formula & system & theory & remark & result \\
\hline
N2O adsorbed at the bare (110) facet of InP & non-dissociative adsorption, θ = 0.68 nm⁻² & ωB97M-V//r²SCAN+rVV10 & the same calculation in r2SCAN+rVV10 missed its lab check; at best metastable, as a reacted form is lower in r2SCAN+rVV10 & binding energy to the surface (negative if bound) -0.39 eV \\
iPrOH adsorbed on bare monoclinic HfO2(-111) & non-dissociative adsorption, θ = 0.76 nm⁻² & rev-vdW-DF2//r²SCAN+rVV10 & - & binding energy to the surface (negative if bound) -1.47 eV \\
CH2CCHCCH on Mo(110) & - & rev-vdW-DF2 & this method missed its lab check & ΔE_ads (negative for stable adsorption) -6.00 eV; reaction energy of formation from gaseous CH4 and gaseous H2 3.36 eV \\
tricarbonyl(1,3-cyclohexadiene)ruthenium adsorbed on diamond(100)-(2×1), with one H on each dimer atom & coverage 0.99 per nm², intact & rev-vdW-DF2//r²SCAN+rVV10 & not checked against measurements & binding energy to the surface (negative if bound) -0.44 eV \\
SiF4 on an unpassivated Si(100) wafer surface, p(2×2) with buckled dimers & non-dissociative adsorption, θ = 0.85 nm⁻² & ωB97M-V//r²SCAN+rVV10 & the same calculation in r2SCAN+rVV10 missed its lab check; at best metastable, as a reacted form is lower in r2SCAN+rVV10 & binding energy to the surface (negative if bound) -0.36 eV \\
HNMe2 adsorbed on bare β-Si3N4(0001) & coverage 0.67 per nm², intact & RPBE-D3//r²SCAN+rVV10 & not checked against measurements; the surface is metastable, as it has a lower form & binding energy to the surface (negative if bound) -2.64 eV \\
Ni(MeCp)2 adsorbed on hydroxylated α-Al2O3(0001), with 15.3 bridging OH per nm² & coverage 0.73 per nm², intact & rev-vdW-DF2//r²SCAN+rVV10 & not checked against measurements & binding energy to the surface (negative if bound) -0.70 eV \\
Al(N(CH3)2)3 adsorbed on Al/Co-terminated CoAl(110) & - & RPBE//rev-vdW-DF2 & the same calculation in rev-vdW-DF2 missed its lab check & ΔE_ads (negative for stable adsorption) -0.68 eV; reaction energy to form it from solid aluminum and gaseous CH4, NH3 and H2 5.78 eV \\
InMe2Cl adsorbed on α-cristobalite SiO2(101) with 4.9 single silanols per nm² & non-dissociative adsorption, θ = 0.61 nm⁻² & ωB97M-V//r²SCAN+rVV10 & the same calculation in r2SCAN+rVV10 missed its lab check; counts from the monomer, though the vapour can be largely dimers & binding energy to the surface (negative if bound) -1.21 eV \\
GaMe3 adsorbed on θ-TaN(0001), with a full layer of NH in the places of the next N & non-dissociative adsorption, θ = 1.12 nm⁻² & r²SCAN+rVV10 & not checked against measurements; an idealized termination & binding energy to the surface (negative if bound) -0.62 eV \\
C2H2 on Ir(111) with 15.5 preadsorbed Zn atoms per nm² & periodic surface cell of 1.03 square nanometres & r²SCAN+rVV10//rev-vdW-DF2 & the same calculation in rev-vdW-DF2 missed its lab check on clean surfaces & ΔE_ads (negative for stable adsorption) -1.09 eV; E_ads − E_ads(clean surface), positive if weaker 2.29 eV \\
tBuCOOH adsorbed on Ru(0001), with a full layer of H in fcc hollows & non-dissociative adsorption, θ = 0.99 nm⁻² & vdW-DF2 & not checked against measurements & binding energy to the surface (negative if bound) -0.41 eV \\
BCl3 on an otherwise clean W(110) surface & non-dissociative adsorption, θ = 0.88 nm⁻² & RPA@PBEsol//r²SCAN+rVV10 & not checked against measurements; the RPA's k-mesh may be too coarse; at best metastable, as a reacted form is lower in r2SCAN+rVV10 & binding energy to the surface (negative if bound) -1.86 eV \\
(CH3)2NNH2 on Rh(111) & - & optB88-vdW//rev-vdW-DF2 & the same calculation in rev-vdW-DF2 missed its lab check & ΔE_ads (negative for stable adsorption) -1.72 eV; energy of formation from CH4(g), NH3(g) and H2(g) 1.65 eV \\
SiCl3N(C(CH3)(NCH3))(CH3) on Si-terminated NiSi2(111) & - & RPBE//rev-vdW-DF2 & the same calculation in rev-vdW-DF2 missed its lab check; a lower, chelated state may have been missed & ΔE_ads (negative for stable adsorption) 0.90 eV; formation energy relative to CH4(g), NH3(g), SiH4(g), HCl(g) and H2(g) 3.84 eV \\
MoCl5 on an unpassivated Ge(100) wafer surface, p(2×2) with buckled dimers & non-dissociative adsorption, θ = 0.78 nm⁻² & HSE06-D3//r²SCAN+rVV10 & the same calculation in r2SCAN+rVV10 missed its lab check & binding energy to the surface (negative if bound) -3.92 eV \\
pyrrole adsorbed on bare anatase TiO2(101) & non-dissociative adsorption, θ = 0.86 nm⁻² & RPBE-D3//r²SCAN+rVV10 & - & binding energy to the surface (negative if bound) -0.76 eV \\
HfCp(NMe2)3 adsorbed on hydroxylated hexagonal La2O3(0001), with 10.0 OH per nm² & coverage 0.83 per nm², intact & HSE06-D3//r²SCAN+rVV10 & not checked against measurements; one of several forms of this termination; the surface is metastable, as it has a lower form & binding energy to the surface (negative if bound) -1.60 eV \\
Cu(acac)2 adsorbed on Al-terminated θ-CuAl2(001) precovered with 5.5 C2H5 per nm² & 1.83 nm² cell, acac: acetylacetonate & RPBE//rev-vdW-DF2 & the same calculation in rev-vdW-DF2 missed its lab check on clean surfaces; the surface itself rearranges; it may split as it lands & ΔE_ads (negative for stable adsorption) 0.50 eV \\
SiMe2(NMe2)2 adsorbed on bare Cu(111) & non-dissociative adsorption, θ = 1.14 nm⁻² & vdW-DF2 & the same calculation in r2SCAN+rVV10 missed its lab check & binding energy to the surface (negative if bound) -0.56 eV \\
SiH2(NEt2)2 adsorbed on bare Si0.5Ge0.5(100), with buckled dimers (p(2×2)) & coverage 0.41 per nm², intact & r²SCAN+rVV10 & this method missed its lab check; one random arrangement of the alloy & binding energy to the surface (negative if bound) -1.82 eV \\
CH3NCH2/Al3Sc(111) with mixed Al/Sc termination & - & r²SCAN+rVV10//rev-vdW-DF2 & the same calculation in rev-vdW-DF2 missed its lab check & ΔE_ads (negative for stable adsorption) -2.21 eV; energy of formation from CH4(g), NH3(g) and H2(g) 1.28 eV \\
adsorbed atomic I on Al-terminated Al3Ta(110) & - & r²SCAN+rVV10//rev-vdW-DF2 & the same calculation in rev-vdW-DF2 missed its lab check & ΔE_ads (negative for stable adsorption) -2.91 eV; reaction energy of formation from gaseous HI and gaseous H2 -1.82 eV \\
OH/H:4H-SiC(0001), with each top-layer Si bonded to a single H & non-dissociative adsorption, θ = 1.02 nm⁻² & RPBE-D3//r²SCAN+rVV10 & not checked against measurements; a self-trapped state could be lower; the gap nearly closes, so it's sensitive to the cell and method; at best metastable, as a reacted form is lower in r2SCAN+rVV10 & binding energy to the surface (negative if bound) -0.33 eV \\